Calculated properties

lutetium nickelate (P2<sub>1</sub>/c) / r²SCAN+U / average second-order on-site IFC of Lu atoms: 221 N/m / average second-order on-site IFC of Ni atoms: 373 N/m / average second-order on-site IFC of O atoms: 192 N/m
Sr<sub>2</sub>TeF<sub>2</sub> (I4/mmm) / r²SCAN / average second-order on-site IFC of Sr atoms: 95 N/m / average second-order on-site IFC of Te atoms: 58 N/m / average second-order on-site IFC of F atoms: 73 N/m
BiScIrO6 (P-31c) / r²SCAN / average second-order on-site IFC of Bi atoms: 114 N/m / average second-order on-site IFC of Sc atoms: 216 N/m / average second-order on-site IFC of Ir atoms: 689 N/m / average second-order on-site IFC of O atoms: 183 N/m
Li<sub>2</sub>B<sub>6</sub>O<sub>9</sub>F<sub>2</sub> (Cc) / r²SCAN / average second-order on-site IFC of Li atoms: 51 N/m / average second-order on-site IFC of B atoms: 648 N/m / average second-order on-site IFC of O atoms: 472 N/m / average second-order on-site IFC of F atoms: 213 N/m
h-terbium indate / r²SCAN / average second-order on-site IFC of Tb atoms: 218 N/m / average second-order on-site IFC of In atoms: 296 N/m / average second-order on-site IFC of O atoms: 178 N/m
Sc<sub>3</sub>TlB (Pm-3m) / r²SCAN / average second-order on-site IFC of Sc atoms: 101 N/m / average second-order on-site IFC of Tl atoms: 50 N/m / average second-order on-site IFC of B atoms: 146 N/m
Li2O (Pnma) / r²SCAN / average second-order on-site IFC of Li atoms: 94 N/m / average second-order on-site IFC of O atoms: 146 N/m
ZrNi<sub>2</sub>Al<sub>5</sub> (I4/mmm) / r²SCAN / average second-order on-site IFC of Zr atoms: 225 N/m / average second-order on-site IFC of Ni atoms: 126 N/m / average second-order on-site IFC of Al atoms: 134 N/m
LiLa<sub>4</sub>CuO<sub>8</sub> (Cmmm) / r²SCAN / average second-order on-site IFC of Li atoms: 82 N/m / average second-order on-site IFC of La atoms: 181 N/m / average second-order on-site IFC of Cu atoms: 488 N/m / average second-order on-site IFC of O atoms: 143 N/m
Ca3Cu2O4Cl2 (I4/mmm) / r²SCAN / average second-order on-site IFC of Ca atoms: 98 N/m / average second-order on-site IFC of Cu atoms: 248 N/m / average second-order on-site IFC of O atoms: 158 N/m / average second-order on-site IFC of Cl atoms: 54 N/m
Ba2Mg(BO3)2 (R-3m) / r²SCAN / average second-order on-site IFC of Ba atoms: 124 N/m / average second-order on-site IFC of Mg atoms: 141 N/m / average second-order on-site IFC of B atoms: 596 N/m / average second-order on-site IFC of O atoms: 287 N/m
Na3RuO4 (C2/m) / r²SCAN / average second-order on-site IFC of Na atoms: 74 N/m / average second-order on-site IFC of Ru atoms: 561 N/m / average second-order on-site IFC of O atoms: 189 N/m